Calculated properties

At the GGA-PBEsol level, rutile-structured TiO₂ ((110) film strained 50% of the way to the lattice of IrO2, space group Cmm2, the ideal rutile cell's axes a ≤ b, single domain at 0 K and fixed strain) (remark: the same calculation in r2SCAN+rVV10 missed its lab check; the cell is polar, so this may be a frozen ferroelectric's response; undoped rutile TiO2 comes out much too soft) shows a directionally averaged static relative permittivity εr of 120, a static dielectric constant perpendicular to the film of 144, a zero-frequency relative permittivity along a of 130, a b-axis static k value of 130 and a static permittivity εc of 99.3.
At the r2SCAN+rVV10 level, the polar Pca2₁ phase of Hf₀.₅Zr₀.₅O₂ with 12.5 cat.% La and compensating vacancies on 3.12% of O sites ((111) film, εxx = εyy = +2%, single SQS cell (Hf₁₄Zr₁₄La₄O₆₂)) (remark: not checked against measurements; the polar phase is strongly distorted; linear only in small fields) shows a one third of the trace of the static dielectric tensor at fixed strain of 29.4, a low-frequency dielectric constant along the growth direction at constant strain of 27.7, a static relative permittivity εr along the long axis a at constant strain of 26.4, a static dielectric tensor component ε22 at constant strain of 29.4 and a static dielectric constant along the polar c axis at fixed strain of 32.4.
According to DFT-LDA, N-doped rutile TiO₂ with 1 N replacing O and 1 interstitial H per 8 formula units (energetically preferred among the configurations studied, no residual stress, space group No. 8 (Cm), a ≤ b (ideal rutile host axes), monodomain at 0 K with strain held fixed) (remark: the same calculation in r2SCAN+rVV10 missed its lab check; undoped rutile TiO2 comes out much too soft) has a directionally averaged static relative permittivity εr of 194, a zero-frequency relative permittivity along a of 145, a b-axis static k value of 191 and a static permittivity εc of 246.
At the GGA-PBEsol level, Ga-doped tetragonal (P42/nmc) ZrO₂ with Ga on 12.5% of cation sites and compensating vacancies on 3.12% of O sites (Zr₂₈Ga₄O₆₂ SQS supercell, one configuration, matched to the polar phase's (111) plane at +2% biaxial strain, own lowest-energy orientation) (remark: the same calculation in r2SCAN+rVV10 missed its lab check; the tetragonal cell is distorted, and is tetragonal only on average) shows a one third of the trace of the static dielectric tensor at fixed strain of 33.3, a zero-frequency out-of-plane permittivity, strain-clamped, with the fourfold axis roughly 55° from the film normal of 37.6, a lowest eigenvalue of the clamped static dielectric tensor of 23.1, a middle eigenvalue of the static dielectric tensor at fixed strain of 34.1 and a maximum principal value of the clamped static dielectric tensor (constant strain) of 42.6.
According to DFT-LDA, a periodic (001) heterostructure of rutile-structured TiO₂ and SiO₂ (1 and 1 cation planes in turn, stress-free, space group Cmmm, the ideal rutile cell's axes a ≤ b, single domain at 0 K and fixed strain) (remark: the same calculation in r2SCAN+rVV10 missed its lab check; functionals disagree over twofold along one direction; undoped rutile TiO2 comes out much too soft) has a directionally averaged static relative permittivity εr of 85.4, a static dielectric constant perpendicular to the layers of 206, a zero-frequency relative permittivity along a of 25.0, a b-axis static k value of 25.0 and a static permittivity εc of 206.
At the DFT-LDA level, the tetragonal polymorph of ZrO₂ (P42/nmc) with 3.12% of its cation sites taken by Y and 3.12% by Nb (0 GPa, Zr₃₀YNbO₆₄ quasirandom supercell, single configuration) (remark: the same calculation in r2SCAN+rVV10 missed its lab check) shows a one third of the trace of the static dielectric tensor at fixed strain of 39.6, a lowest eigenvalue of the clamped static dielectric tensor of 21.3, a middle eigenvalue of the static dielectric tensor at fixed strain of 46.3 and a maximum principal value of the clamped static dielectric tensor (constant strain) of 51.2.
At the r²SCAN level, the polar Pca2₁ phase of HfO₂ with 3.12 cat.% Sr and compensating vacancies on 1.56% of O sites ((111) film, εxx = εyy = +1%, single SQS cell (Hf₃₁SrO₆₃)) (remark: not checked against measurements) shows a one third of the trace of the static dielectric tensor at fixed strain of 22.8, a low-frequency dielectric constant along the growth direction at constant strain of 22.2, an orientationally averaged ε∞ of 4.65, a static relative permittivity εr along the long axis a at constant strain of 20.2, a static dielectric tensor component ε22 at constant strain of 24.3 and a static dielectric constant along the polar c axis at fixed strain of 24.0.
At the r2SCAN+rVV10 level, polar orthorhombic (Pca21) ZrO₂ with La on 6.25% of the cation sites and Nb on 6.25% of the cation sites (0 GPa, Zr₂₈La₂Nb₂O₆₄ quasirandom supercell, single configuration) shows a one third of the trace of the static dielectric tensor at fixed strain of 27.7, a static relative permittivity εr along the long axis a at constant strain of 23.1, a static dielectric tensor component ε22 at constant strain of 29.8 and a static dielectric constant along the polar c axis at fixed strain of 30.2.